a collision-limit estimate on ωB97M-V//PBE0-D3(BJ) with Lindemann falloff gives the gas-phase reaction Al(CH3CH(CH3)O)Cl2 → AlCl2 + CH3CH(CH3)O (remark: not checked against measurements) a decadic logarithm of the maximum rate coefficient in s⁻¹ at 300 °C in 100 Pa of N2 of -24.0.
a collision-limit estimate on ωB97M(2)//PBE0-D3(BJ) with Lindemann falloff predicts that the gas-phase reaction Ir(C2H4)2Cp → Ir(C2H4)2 + Cp (remark: not checked against measurements; far from the other functionals) has a decadic logarithm of the maximum rate coefficient in s⁻¹ at 300 °C in 100 Pa of N2 of -16.4.
a collision-limit estimate on CCSD(T)//PBE0-D3(BJ) with Lindemann falloff predicts that the gas-phase reaction CoCp(CO)2 → Co(CO)2 + Cp (remark: not checked against measurements; a large T1 diagnostic) has a decadic logarithm of the maximum rate coefficient in s⁻¹ at 300 °C in 100 Pa of N2 of -16.4.
a collision-limit estimate on PBE0-D3(BJ) with Lindemann falloff predicts that the gas-phase reaction BHF2 → BF2 + H (remark: not checked against measurements) has a decadic logarithm of the maximum rate coefficient in s⁻¹ at 300 °C in 100 Pa of N2 of -27.3.
a collision-limit estimate on r2SCAN-D4//PBE0-D3(BJ) with Lindemann falloff predicts that the gas-phase reaction Ir(acac)(cod) → Ir(cod) + acac (acac: acetylacetonate, cod: 1,5-cyclooctadiene) (remark: not checked against measurements) has a decadic logarithm of the maximum rate coefficient in s⁻¹ at 300 °C in 100 Pa of N2 of -22.9.
a collision-limit estimate on r2SCAN-D4//PBE0-D3(BJ) with Lindemann falloff gives the gas-phase reaction SiCl3OCH(CH3)2 → SiCl3OCHCH3 + CH3 (remark: not checked against measurements) a decadic logarithm of the maximum rate coefficient in s⁻¹ at 300 °C in 100 Pa of N2 of -10.7.
a collision-limit estimate on r2SCAN-D4//PBE0-D3(BJ) with Lindemann falloff predicts that the gas-phase reaction AlF3 → AlF2 + F (remark: not checked against measurements) has a decadic logarithm of the maximum rate coefficient in s⁻¹ at 300 °C in 100 Pa of N2 of -43.1.
transition-state theory on r2SCAN-D4//PBE0-D3(BJ) with Lindemann falloff predicts that the gas-phase reaction Sc(N(CH3)2)3 → ScH(N(CH3)2)2 + CH3NCH2 (remark: the same calculation in ωB97M-V missed its lab check on main-group rates; the saddle lies below the separated products) has a decadic logarithm of the maximum rate coefficient in s⁻¹ at 300 °C in 100 Pa of N2 of 1.0.
a collision-limit estimate on ωB97M(2)//PBE0-D3(BJ) with Lindemann falloff gives the gas-phase reaction ScCp2Cl → ScCpCl + Cp (remark: not checked against measurements) a decadic logarithm of the maximum rate coefficient in s⁻¹ at 300 °C in 100 Pa of N2 of -18.1.
a collision-limit estimate on ωB97M(2)//PBE0-D3(BJ) with Lindemann falloff predicts that the gas-phase reaction Al(CH3CH(CH2)CH3)I2 → Al(CH3CH(CH2)CH3)I + I (remark: not checked against measurements) has a decadic logarithm of the maximum rate coefficient in s⁻¹ at 300 °C in 100 Pa of N2 of -14.7.
a collision-limit estimate on PBE0-D3(BJ) with Lindemann falloff predicts that the gas-phase reaction Ir(CH2CHCHCH2)Cp → IrCp + CH2CHCHCH2 (remark: not checked against measurements; the products need a change of spin) has a decadic logarithm of the maximum rate coefficient in s⁻¹ at 300 °C in 100 Pa of N2 of -21.3.
a collision-limit estimate on CCSD(T)//PBE0-D3(BJ) with Lindemann falloff predicts that the gas-phase reaction Ta((CH3)3CN)(N(CH3)2)3 → Ta(N(CH3)2)3 + (CH3)3CN (remark: not checked against measurements; a species has a lower, rearranged form; the products need a change of spin) has a decadic logarithm of the maximum rate coefficient in s⁻¹ at 300 °C in 100 Pa of N2 of -34.5.
a collision-limit estimate on CCSD(T)//PBE0-D3(BJ) with Lindemann falloff predicts that the gas-phase reaction Al(CH3CH(CH2)CH3)2(CH3O) → Al(CH3CH(CH2)CH3)(CH3CHCH2)(CH3O) + CH3 (remark: not checked against measurements) has a decadic logarithm of the maximum rate coefficient in s⁻¹ at 300 °C in 100 Pa of N2 of -10.8.
a collision-limit estimate on r2SCAN-D4//PBE0-D3(BJ) with Lindemann falloff predicts that the gas-phase reaction Al(N(CH3)2)F2 → AlF2 + N(CH3)2 (remark: not checked against measurements) has a decadic logarithm of the maximum rate coefficient in s⁻¹ at 300 °C in 100 Pa of N2 of -13.3.
a collision-limit estimate on ωB97M-V//PBE0-D3(BJ) with Lindemann falloff predicts that the gas-phase reaction SiI4 → SiI3 + I (remark: not checked against measurements) has a decadic logarithm of the maximum rate coefficient in s⁻¹ at 300 °C in 100 Pa of N2 of -8.5.
a collision-limit estimate on PBE0-D3(BJ) with Lindemann falloff predicts that the gas-phase reaction cod → cyclo[CH2CH2CHCHCH2CHCHCH] + H (cod: 1,5-cyclooctadiene) (remark: not checked against measurements) has a decadic logarithm of the maximum rate coefficient in s⁻¹ at 300 °C in 100 Pa of N2 of -13.3.
a collision-limit estimate on ωB97M(2)//PBE0-D3(BJ) with Lindemann falloff predicts that the gas-phase reaction CH3CHCCCH2 → CH2CCCH + CH3 (remark: not checked against measurements) has a decadic logarithm of the maximum rate coefficient in s⁻¹ at 300 °C in 100 Pa of N2 of -13.5.
a collision-limit estimate on ωB97M(2)//PBE0-D3(BJ) with Lindemann falloff predicts that the gas-phase reaction AlH2(hfac) → AlH2 + hfac (hfac: hexafluoroacetylacetonate) (remark: not checked against measurements) has a decadic logarithm of the maximum rate coefficient in s⁻¹ at 300 °C in 100 Pa of N2 of -32.3.
a collision-limit estimate on r2SCAN-D4//PBE0-D3(BJ) with Lindemann falloff predicts that the gas-phase reaction Al(CH3CH(CH2)CH3)2(CH3O) → Al(CH3CH(CH2)CH3)(CH3O) + CH3CH(CH2)CH3 (remark: not checked against measurements) has a decadic logarithm of the maximum rate coefficient in s⁻¹ at 300 °C in 100 Pa of N2 of -6.6.
a collision-limit estimate on r2SCAN-D4//PBE0-D3(BJ) with Lindemann falloff predicts that the gas-phase reaction CH2CHCHCCH2 → CH2CHCCCH2 + H (remark: not checked against measurements) has a decadic logarithm of the maximum rate coefficient in s⁻¹ at 300 °C in 100 Pa of N2 of -13.3.
a collision-limit estimate on ωB97M-V//PBE0-D3(BJ) with Lindemann falloff gives the gas-phase reaction Co(tmeda)Cl2 → Co(tmeda)Cl + Cl (tmeda: tetramethylethylenediamine) (remark: not checked against measurements) a decadic logarithm of the maximum rate coefficient in s⁻¹ at 300 °C in 100 Pa of N2 of -20.9.
a collision-limit estimate on ωB97M(2)//PBE0-D3(BJ) with Lindemann falloff gives the gas-phase reaction CH2CHCHO → CH2CHCO + H (remark: not checked against measurements) a decadic logarithm of the maximum rate coefficient in s⁻¹ at 300 °C in 100 Pa of N2 of -17.0.
a collision-limit estimate on r2SCAN-D4//PBE0-D3(BJ) with Lindemann falloff gives the gas-phase reaction CHCCHCO → CHCCH + CO (remark: not checked against measurements; the products need a change of spin) a decadic logarithm of the maximum rate coefficient in s⁻¹ at 300 °C in 100 Pa of N2 of -4.5.
a collision-limit estimate on CCSD(T)//PBE0-D3(BJ) with Lindemann falloff gives the gas-phase reaction Rh(cod)Cp → RhCp + cod (cod: 1,5-cyclooctadiene) (remark: not checked against measurements; the products need a change of spin) a decadic logarithm of the maximum rate coefficient in s⁻¹ at 300 °C in 100 Pa of N2 of -15.0.